Calculated properties

Compound; System; Functional; Remark; Result
hydroxylated α-cristobalite SiO2(101) with 4.9 single silanols per nm²; reaction O-H* + CoCp(CO)2 → O-Co(CO)2* + CpH (first ligand exchange), slab model with a 1.63 nm² lateral cell; transition-state theory on ωB97M-V//r2SCAN+rVV10; "r2SCAN+rVV10 missed its lab check on barriers; a spin crossing wasn't calculated"; "log10[k(100 °C)/s⁻¹], starting from the adsorbed state -11.3; log10[k(200 °C)/s⁻¹], starting from the adsorbed state -6.3; log10[k(300 °C)/s⁻¹], starting from the adsorbed state -3.1; log10[k(400 °C)/s⁻¹], starting from the adsorbed state -0.8"
β-Si3N4(0001) terminated with 6.0 NH2 and 6.0 NH groups per nm²; reaction N-H* + BMe3 → N-BMe2* + CH4 (first ligand exchange), simulation box cross-sectional area: 1.50 nm2; transition-state theory on rev-vdW-DF2//r2SCAN+rVV10; r2SCAN+rVV10 missed its lab check on barriers; "base-10 log of the elementary-step rate constant, in s⁻¹, from the adsorbed initial state at 300 °C 1.4; base-10 log of the elementary-step rate constant, in s⁻¹, from the adsorbed initial state at 400 °C 3.2"
Ge(111) surface with each topmost Ge atom bonded to one H atom; "etch step (*Ge)Ge(OH)3 + H2O(g) + NH3(g) → *GeH + Ge(OH)4(g) + NH3(g) (H2O breaking the last Ge-Ge back bond, with NH3 as the proton's relay; once the site has reacted with 2 H2O), simulation box with 1.25 nm² in-plane area"; transition-state theory on r2SCAN+rVV10; this method missed its lab check on barriers; "log base 10 of the per-second reaction rate constant of the adsorbed species at 25 °C -5.7; log base 10 of the per-second reaction rate constant of the adsorbed species at 250 °C 1.6; log base 10 of the per-second reaction rate constant of the adsorbed species at 600 °C 5.4"